At the GGA-PBE level, ScNi₂Ga (P6₃/mmc) shows a net spin moment of 0.00 μB/atom.

At the r²SCAN level, Cu₂MnTaO₆ (C2/m) shows a net spin moment of 0.20 μB/atom.